Simulation summary

With r2SCAN meta-GGA, we obtain for neutral v<sub>Fe</sub> in FePt<sub>6</sub>Cu (Fm-3m) (32-atom host supercell) (remark: not the ground state) a mean outward shift of the defect site's first shell of neighbours of -0.016 Å and a largest shift of a host atom of 0.016 Å. Calculations on neutral Mo<sub>Fe</sub> in Hf<sub>2</sub>MoFe<sub>3</sub> (R-3m) (24-atom host supercell) with r2SCAN meta-GGA (remark: not the ground state) yield a mean outward shift of the defect site's first shell of neighbours of 0.032 Å and a largest shift of a host atom of 0.056 Å.